According to r2SCAN with HSE06 band edges, the Pt/GaP(110) interface (remark: this method failed a lab check: a barrier's change between two contacts on one III–V crystal; this method failed a lab check: a barrier's change between two nitrides or other such compounds on Si or Ge) has an n-type Schottky barrier height of 1.42 eV and a p-type Schottky barrier height of 0.812 eV. Experimentally, Pt on GaP has a Schottky barrier for electrons of 1.41 eV ((001) face, n-type, not corrected for image-force lowering, internal photoemission yield) and a Schottky barrier for holes of 0.84 eV ((110) face, laterally homogeneous, image-force corrected, I/V). According to r2SCAN+rVV10 with HSE06 band edges, Fm-3m Al(100) on P4/nmm LaOF(001), fit 3 (remark: this method failed a lab check: a barrier's change between two metals on one substrate) has an n-type Schottky barrier height of 2.13 eV and a p-type Schottky barrier height of 4.26 eV. At the r2SCAN+rVV10 with HSE06 band edges level, Ti(0001) on NaCl(110) (rock salt structure) shows an n-type Schottky barrier height of 1.17 eV. At the r2SCAN+rVV10 with HSE06 band edges level, a HfSiS(001) contact to ZnSnP2(100) (remark: this method failed a lab check: a barrier's change between two metals on one substrate) shows an n-type Schottky barrier height of 0.825 eV and a p-type Schottky barrier height of 0.892 eV.